Simulation summary

Within r²SCAN, Au4Zn2AlSn in R-3m, No. 166 is found to have a states at Fermi level with spin-orbit coupling of 0.32 per eV per atom.
Within r²SCAN, Ti2Nb3B6 in Cmmm is found to have a reflectance (450 nm) of 45 %, a reflectance (550 nm) of 48 %, a reflectance (633 nm) of 51 % and a reflectance (650 nm) of 52 %.
Within r²SCAN, Zr2Ag2Al in Cmmm, No. 65 is found to have a nearest neighbours (Ag–Ag) of 2.81 Å and a nearest neighbours (Zr–Al) of 2.94 Å.
C10H17N3O5S in P21, No. 4 was studied in r2SCAN+rVV10, where its distance to the next valence band equals 0.00 eV.
Within r²SCAN, Sc4P3Se in Cmmm is found to have an absorption of a small sphere in water (400 to 700 nm) of 12 μm²/μm³ and an absorption of a small sphere in water (700 to 1350 nm) of 8.9 μm²/μm³.
TiTcFeSb in F-43m, No. 216 was studied in r2SCAN shifted to the HSE06 gap, where its refractive index at long wavelengths equals 4.45, its electronic permittivity equals 19.8, its refractive index at 589 nm equals 5.42, its onset of direct absorption at 1 per μm equals 1.78 eV, its calculated onset above band gap equals 0.45 eV and its onset of direct absorption at 10 per μm equals 2.30 eV.
YAg4Au in F-43m, No. 216 was studied in r²SCAN, where its shear modulus equals 28.2 GPa, its Young's modulus equals 77.4 GPa, its Poisson ratio equals 0.37, its density equals 10.3 g/cm³, its hydrostatic bulk modulus equals 102 GPa and its universal anisotropy index equals 0.00.
Within r²SCAN, FeNi6Pd in P4/mmm is found to have an absorption of a small sphere in water (400 to 700 nm) of 13 μm²/μm³ and an absorption of a small sphere in water (700 to 1350 nm) of 3.6 μm²/μm³.